formula; functional; remark; result
the reaction SiHBr2* → SiHBr* + Br* on Si-terminated tetragonal MoSi2(112); harmonic transition-state theory on RPBE//rev-vdW-DF2; the saddle is mainly another motion than the bond's breaking; "log10 of the forward rate constant in s⁻¹ (200 °C) 8.6; log10 of the forward rate constant in s⁻¹ (300 °C) 9.2; log10 of the forward rate constant in s⁻¹ (400 °C) 9.7; log10 of the backward rate constant in s⁻¹ (300 °C, per site at unit coverages) 6.1"
reaction W(cyclo[CCHCHCHCHCH])(C6H6)* → W(C6H6)* + cyclo[CCHCHCHCHCH]* on Si-terminated tetragonal WSi2(112); harmonic transition-state theory on r²SCAN+rVV10//rev-vdW-DF2; the same calculation in rev-vdW-DF2 missed its lab check on barriers; "log10 of the forward rate constant in s⁻¹ (200 °C) 10.6; log10 of the forward rate constant in s⁻¹ (300 °C) 11.1; log10 of the forward rate constant in s⁻¹ (400 °C) 11.4; log10 of the backward rate constant in s⁻¹ (300 °C, per site at unit coverages) -4.5"
EtCp(ads) → cyclo[C(CH2CH3)CCHCHCH](ads) + H(ads) on Ru(10-15); harmonic transition-state theory on rev-vdW-DF2; this method missed its lab check on barriers; "log10 of the forward rate constant in s⁻¹ (200 °C) 9.3; log10 of the forward rate constant in s⁻¹ (300 °C) 10.0; log10 of the forward rate constant in s⁻¹ (400 °C) 10.4; log10 of the backward rate constant in s⁻¹ (300 °C, per site at unit coverages) 6.5"
*MoO(OH) → *MoO2 + *H over Mo(111); harmonic transition-state theory on rev-vdW-DF2; this method missed its lab check on barriers; "log10 of the forward rate constant in s⁻¹ (200 °C) 6.8; log10 of the forward rate constant in s⁻¹ (300 °C) 7.9; log10 of the forward rate constant in s⁻¹ (400 °C) 8.7; log10 of the backward rate constant in s⁻¹ (300 °C, per site at unit coverages) 0.8"
the reaction CCCC* → CCC* + C* on Al-terminated γ-TiAl(110); harmonic transition-state theory on r²SCAN+rVV10//rev-vdW-DF2; "the same calculation in rev-vdW-DF2 missed its lab check on barriers; the surface itself rearranges; the slab's lower magnetic state isn't used"; "log10 of the forward rate constant in s⁻¹ (200 °C) 2.5; log10 of the forward rate constant in s⁻¹ (300 °C) 4.4; log10 of the forward rate constant in s⁻¹ (400 °C) 5.7; log10 of the backward rate constant in s⁻¹ (300 °C, per site at unit coverages) -3.4"
rearrangement of Ti(NH)Br4* into Ti(HBr)NBr3* on the N/Ti termination of TiN(100); harmonic transition-state theory on r²SCAN+rVV10//rev-vdW-DF2; "the same calculation in rev-vdW-DF2 missed its lab check on barriers; no saddle was found on the path"; "log10 of the forward rate constant in s⁻¹ (200 °C) -1.3; log10 of the forward rate constant in s⁻¹ (300 °C) 1.5; log10 of the forward rate constant in s⁻¹ (400 °C) 3.4"
the reaction CCHCH2CCCH2CH2CHO* → CCHCH2CCCH2CH2CO* + H* on Ir(211); harmonic transition-state theory on RPBE//rev-vdW-DF2; -; "log10 of the forward rate constant in s⁻¹ (200 °C) 9.2; log10 of the forward rate constant in s⁻¹ (300 °C) 9.9; log10 of the forward rate constant in s⁻¹ (400 °C) 10.4; log10 of the backward rate constant in s⁻¹ (300 °C, per site at unit coverages) 1.1"
*CH3OH → *CH3O + *H over Rh(111); harmonic transition-state theory on optB88-vdW//rev-vdW-DF2; the same calculation in rev-vdW-DF2 missed its lab check on barriers; "log10 of the forward rate constant in s⁻¹ (200 °C) 5.7; log10 of the forward rate constant in s⁻¹ (300 °C) 6.9; log10 of the forward rate constant in s⁻¹ (400 °C) 7.8; log10 of the backward rate constant in s⁻¹ (300 °C, per site at unit coverages) 5.3; log10 of the reaction probability per collision from the gas (300 °C) -3.4"
the reaction C2* → 2 C* on Al/Co-terminated CoAl(110); harmonic transition-state theory on rev-vdW-DF2; "this method missed its lab check on barriers; the program warned about an electronic state; the saddle has no imaginary mode on a rigid slab; the surface itself rearranges"; "log10 of the forward rate constant in s⁻¹ (200 °C) 0.6; log10 of the forward rate constant in s⁻¹ (300 °C) 2.8; log10 of the forward rate constant in s⁻¹ (400 °C) 4.3"
*CH3CH2CH2C → *CH3CH2CHC + *H over W(110); harmonic transition-state theory on r²SCAN+rVV10//rev-vdW-DF2; the same calculation in rev-vdW-DF2 missed its lab check on barriers; "log10 of the forward rate constant in s⁻¹ (200 °C) 9.4; log10 of the forward rate constant in s⁻¹ (300 °C) 10.0; log10 of the forward rate constant in s⁻¹ (400 °C) 10.4; log10 of the backward rate constant in s⁻¹ (300 °C, per site at unit coverages) 6.5"
splitting of chemisorbed CH3CH2CH2CH3 into adsorbed CH3CH2CH2CH2 and a hydrogen adatom on Al-terminated RuAl(100); harmonic transition-state theory on r²SCAN+rVV10//rev-vdW-DF2; the same calculation in rev-vdW-DF2 missed its lab check on barriers; "log10 of the forward rate constant in s⁻¹ (200 °C) -2.5; log10 of the forward rate constant in s⁻¹ (300 °C) 0.0; log10 of the forward rate constant in s⁻¹ (400 °C) 1.7; log10 of the backward rate constant in s⁻¹ (300 °C, per site at unit coverages) 2.7; log10 of the reaction probability per collision from the gas (300 °C) -12.4"
surface reaction Ta(CH2)(CH3)2Cl2_ads → Ta(CH3)2Cl2_ads + CH2_ads on TaSi2(10-12), Si termination; harmonic transition-state theory on RPBE//rev-vdW-DF2; the barrier may be far too high, as the path may not begin at the reactant's lowest pose; "log10 of the forward rate constant in s⁻¹ (200 °C) -1.0; log10 of the forward rate constant in s⁻¹ (300 °C) 1.4; log10 of the forward rate constant in s⁻¹ (400 °C) 3.0"
SiH2CH3* dissociation to SiHCH3* + H* on Ni-terminated δ-Ni2Si(100) (cell axes ordered b < a < c); harmonic transition-state theory on r²SCAN+rVV10//rev-vdW-DF2; the same calculation in rev-vdW-DF2 missed its lab check on barriers; "log10 of the forward rate constant in s⁻¹ (200 °C) 9.3; log10 of the forward rate constant in s⁻¹ (300 °C) 10.1; log10 of the forward rate constant in s⁻¹ (400 °C) 10.6; log10 of the backward rate constant in s⁻¹ (300 °C, per site at unit coverages) 13.1"
the reaction SiClI2* → SiI2* + Cl* on Si-terminated C49-TiSi2(021) (axes a < c < b); harmonic transition-state theory on rev-vdW-DF2; "this method missed its lab check on barriers; the surface itself rearranges; an adsorbate has partly split; the barrier may be far too high, as the path may not begin at the reactant's lowest pose"; "log10 of the forward rate constant in s⁻¹ (200 °C) 4.3; log10 of the forward rate constant in s⁻¹ (300 °C) 5.7; log10 of the forward rate constant in s⁻¹ (400 °C) 6.7"
the reaction C2H4* → CH2CH* + H* on Mo/N-terminated β-Mo2N(001); harmonic transition-state theory on rev-vdW-DF2; this method missed its lab check on barriers; "log10 of the forward rate constant in s⁻¹ (200 °C) 8.0; log10 of the forward rate constant in s⁻¹ (300 °C) 8.9; log10 of the forward rate constant in s⁻¹ (400 °C) 9.5; log10 of the backward rate constant in s⁻¹ (300 °C, per site at unit coverages) 7.3; log10 of the reaction probability per collision from the gas (300 °C) 0.0"
the reaction CH2NH2* → CHNH2* + H* on Al/Ir-terminated IrAl(110); harmonic transition-state theory on r²SCAN+rVV10//rev-vdW-DF2; the same calculation in rev-vdW-DF2 missed its lab check on barriers; "log10 of the forward rate constant in s⁻¹ (200 °C) 8.7; log10 of the forward rate constant in s⁻¹ (300 °C) 9.4; log10 of the forward rate constant in s⁻¹ (400 °C) 9.9; log10 of the backward rate constant in s⁻¹ (300 °C, per site at unit coverages) 3.9"